Calculated properties

formula, symmetry, functional, remark, result
MgAl2Te4, P-42m, PET-OMat-S (machine-learned potential), -, "C44 18.13 GPa; Poisson's ratio (Hill) 0.276; polycrystalline longitudinal sound velocity 3.479 km/s; speed of sound (shear waves, polycrystal) 1.936 km/s; Debye temperature Θ_D from the average sound velocity 199.7 K"
CaSnN2, P4/nmm, DFT (PBEsol), doubtful: two programs disagree under PBEsol, static k value 88